## Li2ClBr (space group I-42d), I substituting for Cl, 1 in 8
AM05 results
calculated maximum bandgap in the neighbourhood of the Fermi energy: 4.658 eV
calculated E_LUMO − E_HOMO: 4.658 eV

## Heusler FeCo2Ga, Cd atom occupying a Co lattice site (Cd_Co), sublattice concentration 1/16
r²SCAN results
density of states within about 0.4 eV of the Fermi energy: 0.333 states/eV per atom
spin polarisation of the electronic states near the Fermi level: 0.51 %
net spin magnetic moment per cell: 43.06 μ_B
maximum local spin moment: 3.032 μ_B

## WCr (space group P4/nmm), (001) surface, 12.0 Å film
HSE12s results
density of states within about 0.2 eV of the Fermi energy: 0.654 states/eV per atom

## BeZn3Se4 (space group P-43m, No. 215)
HSE06 results
cell volume per atom: 22 Å³ per atom

## MgS (space group I-43m, No. 217)
HSE06 results
calculated Eg: 4.4 eV

## Sr2TaNb4O9 (space group P4/mmm, No. 123), Se atom occupying an O lattice site (Se_O) (next to 2 Ta), sublattice concentration 1/18
r²SCAN results
lattice constant a: 4.234 Å
lattice parameter c: 12.08 Å
average distance from the impurity site to the 2 nearest atoms: 2.517 Å
relative change in mean atomic volume: 4.477 %

## La3CBi (space group Pm-3m, No. 221)
r²SCAN results
bulk modulus: 64 GPa

## In3Te4 (space group R-3m, No. 166), Zn atom occupying an In lattice site (Zn_In) (site 1 of 2), sublattice concentration 1/12
rVV10 results
substitution energy: 0.4 eV

## ScTiSi, slab cut parallel to the (001) plane, ~7 Å thick, indexed on the ordered crystal's axes, outermost Sc replaced by Zr
HSEsol results
calculated Eg: 0.0 eV

## CsTe2O6 (space group Fd-3m, No. 227), neutral native Cs interstitial (Cs_i), relative to the pure elements, supercell of 36 atoms
r²SCAN results
formation enthalpy: 1.1 eV

## L12 TaCo3, (3 1 1) surface plane, 5.4 Å thick
PBEsol+DMFT results
largest screened d-shell local moment in the paramagnetic phase: 0.782 μ_B
largest instantaneous d-shell magnetic moment: 1.588 μ_B
mass enhancement factor: 1.925

## wurtz-kesterite Li2CoSnS4, Zn atom occupying a Li lattice site (Zn_Li) (site 2 of 2), sublattice concentration 1/8
LDA results
net spin magnetic moment per cell: 11 μ_B
maximum local spin moment: 2.164 μ_B

## TaMo3Se7Te (space group P3m1, No. 156), P atom occupying a Te lattice site (P_Te), sublattice concentration 1/4
HSE06+D3(BJ) results
remark: doubtful: the cells may differ in a second way, such as a distortion that only some of them made, so their differences needn't come from the stated change
density of states within about 0.4 eV of the Fermi energy: 0.233 states/eV per atom

## CdZn3S2Se2 (space group P-4m2, No. 115), neutral vacancy on the Zn sublattice (V_Zn) (next to 4 Se), relative to the pure elements, supercell of 32 atoms
r²SCAN results
formation enthalpy: 3.8 eV

## Ta2ZnBr2Cl4 (space group C2/m, No. 12)
r2SCAN+D3(BJ) results
mean bond length at the Br site for 3-fold coordination: 2.615 Å
mean bond length at the Cl site for 3-fold coordination: 2.527 Å

## AgCu5Zn4 (space group P4/mmm, No. 123), (1 0 1) surface plane, 8.6 Å thick
LDA results
remark: doubtful: the k-mesh, or the interpolation on it, may be too coarse
density of states within about 0.2 eV of the Fermi energy: 0.318 states/eV per atom

## RbScCr2O8 (space group C2/m, No. 12), neutral Sc antisite on the Cr site (Sc_Cr), 36 atoms per supercell
PBEsol results
net spin magnetic moment per cell: 1 μ_B
maximum local spin moment: 0.343 μ_B

## BaFe2Al9 (space group P6/mmm), Pt substituting for Fe, 1 in 4
r²SCAN results
density of states within about 0.4 eV of the Fermi energy: 0.411 states/eV per atom

## MgLaNi2As2 (space group P-3m1, No. 164), (10-10) surface plane, 10.7 Å thick
EV93 results
density of states within about 0.2 eV of the Fermi energy: 0.577 states/eV per atom

## CsLiMnTe2 (space group I-4m2, No. 119), Ga atom occupying a Mn lattice site (Ga_Mn), sublattice concentration 1/5
PBEsol+DMFT results
remark: not the ground state
largest screened d-shell local moment in the paramagnetic phase: 4.799 μ_B
largest instantaneous d-shell magnetic moment: 4.820 μ_B

## Sc4Pd2AgIn (space group R-3m), neutral Pd vacancy, 32-atom cell
r²SCAN results
average outward relaxation of the first-neighbor shell around the defect: -0.004 Å
max. displacement of host atoms: 0.086 Å

## MgNi2In, (10-10) film, about 11 Å thick (on the ordered crystal's own axes), with Al for the outermost In
LDA results
density of states within about 0.2 eV of the Fermi energy: 0.720 states/eV per atom

## Heusler FeCo2Ge (space group Fm-3m, No. 225), Ag atom occupying a Co lattice site (Ag_Co), sublattice concentration 1/16
PBEsol results
density of states within about 0.4 eV of the Fermi energy: 1.042 states/eV per atom
spin polarisation of the electronic states near the Fermi level: -63.44 %
net spin magnetic moment per cell: 41.87 μ_B
maximum local spin moment: 2.815 μ_B

## PdAu2Cu4Sn5 (space group P3m1, No. 156), Li atom occupying a Cu lattice site (Li_Cu) (site 1 of 4), sublattice concentration 1/12
PBEsol results
density of states within about 0.4 eV of the Fermi energy: 0.399 states/eV per atom